Within DFT-r2SCAN, CrPd9Au2 (P4/mmm) is found to have a fractional change in magnetic moment per fractional change in volume of 0.67 and a bulk modulus of 174 GPa.

Within DFT-r2SCAN, Co4PtAl5 (P4/mmm) is found to have a fractional change in magnetic moment per fractional change in volume of 2.42 and a bulk modulus of 183 GPa.

La2CoGeO6 (P21/c) was studied in r²SCAN+U, where its fractional change in magnetic moment per fractional change in volume equals 0.02 and its bulk modulus equals 164 GPa.

Within DFT-r2SCAN, Nb6VCu (I4/mmm) is found to have a fractional change in magnetic moment per fractional change in volume of 3.68 and a bulk modulus of 168 GPa.

Within DFT-r2SCAN, CrMn2GaC (P4/mmm) is found to have a fractional change in magnetic moment per fractional change in volume of 0.92 and a bulk modulus of 144 GPa.

Within DFT-r2SCAN, TaMnGaC (P-3m1) is found to have a fractional change in magnetic moment per fractional change in volume of 1.03 and a bulk modulus of 178 GPa.

Within DFT-r2SCAN, Ni2IrSi (Fmmm) is found to have a fractional change in magnetic moment per fractional change in volume of 4.11 and a bulk modulus of 255 GPa.

Ta7Fe3B8 (P6/mmm) was studied in DFT-r2SCAN, where its fractional change in magnetic moment per fractional change in volume equals 1.45 and its bulk modulus equals 280 GPa.

Within DFT-r2SCAN, La2In (P-6m2) is found to have a fractional change in magnetic moment per fractional change in volume of 1.00 and a bulk modulus of 41.2 GPa.

Within DFT-r2SCAN, TaVFe2 (P4/mmm) is found to have a fractional change in magnetic moment per fractional change in volume of 3.22 and a bulk modulus of 142 GPa.

Within DFT-r2SCAN, VRh5Al4 (P4/mmm) is found to have a fractional change in magnetic moment per fractional change in volume of 3.04 and a bulk modulus of 212 GPa.

Ni3Ir (C2/m) was studied in DFT-r2SCAN, where its fractional change in magnetic moment per fractional change in volume equals 1.41 and its bulk modulus equals 244 GPa.

Fe3Co2Rh (P4/mmm) was studied in DFT-r2SCAN, where its fractional change in magnetic moment per fractional change in volume equals 0.36 and its bulk modulus equals 203 GPa.

Within DFT-r2SCAN, CsCl-type TiIr is found to have a fractional change in magnetic moment per fractional change in volume of 1.71 and a bulk modulus of 230 GPa.

Sc3Zn3Ga (Imm2) was studied in DFT-r2SCAN, where its fractional change in magnetic moment per fractional change in volume equals -1.07 and its bulk modulus equals 80.5 GPa.

Within DFT-r2SCAN, MnFe2Ge2 (Pmma) is found to have a fractional change in magnetic moment per fractional change in volume of 0.90 and a bulk modulus of 111 GPa.

Fe2Co5Ir (I4/mmm) was studied in DFT-r2SCAN, where its fractional change in magnetic moment per fractional change in volume equals 0.45 and its bulk modulus equals 216 GPa.

TaFeIrPt (Pmmm) was studied in DFT-r2SCAN, where its fractional change in magnetic moment per fractional change in volume equals 1.31 and its bulk modulus equals 260 GPa.

Fe2MnSb (Fm-3m) was studied in DFT-r2SCAN, where its fractional change in magnetic moment per fractional change in volume equals 1.09 and its bulk modulus equals 114 GPa.

Heusler Ru2MnSn was studied in DFT-r2SCAN, where its fractional change in magnetic moment per fractional change in volume equals 0.72 and its bulk modulus equals 204 GPa.

MnFeIr6 (P4/mmm) was studied in DFT-r2SCAN, where its fractional change in magnetic moment per fractional change in volume equals 1.15 and its bulk modulus equals 294 GPa.

Ca3RuO6 (R-3) was studied in DFT-r2SCAN, where its fractional change in magnetic moment per fractional change in volume equals 0.06 and its bulk modulus equals 115 GPa.

Within DFT-r2SCAN, Sr4Ca5La (P4/mmm) is found to have a fractional change in magnetic moment per fractional change in volume of 1.82 and a bulk modulus of 15.4 GPa.

Ti6GaC3 (P2_1/m) was studied in DFT-r2SCAN, where its fractional change in magnetic moment per fractional change in volume equals 0.05 and its bulk modulus equals 152 GPa.

Ca2MgRuO6 (C2/m) was studied in DFT-r2SCAN, where its fractional change in magnetic moment per fractional change in volume equals 0.07 and its bulk modulus equals 145 GPa.

La2Cu2O5 (C2/c) was studied in DFT-r2SCAN, where its fractional change in magnetic moment per fractional change in volume equals 0.37 and its bulk modulus equals 141 GPa.

Within DFT-r2SCAN, ZrMo2Mn9 (Cm) is found to have a fractional change in magnetic moment per fractional change in volume of 1.77 and a bulk modulus of 95.1 GPa.

MnPt6Al5 (C2/m) was studied in DFT-r2SCAN, where its fractional change in magnetic moment per fractional change in volume equals 0.34 and its bulk modulus equals 194 GPa.

ScCo4In (F-43m) was studied in DFT-r2SCAN, where its fractional change in magnetic moment per fractional change in volume equals 0.97 and its bulk modulus equals 139 GPa.

Within DFT-r2SCAN, VCrCo6 (P-6m2) is found to have a fractional change in magnetic moment per fractional change in volume of 2.16 and a bulk modulus of 179 GPa.

LaYCo2 (Pmc2_1) was studied in DFT-r2SCAN, where its fractional change in magnetic moment per fractional change in volume equals 0.77 and its bulk modulus equals 38.6 GPa.

Within DFT-r2SCAN, GdCu4In (F-43m) is found to have a fractional change in magnetic moment per fractional change in volume of 0.03 and a bulk modulus of 113 GPa.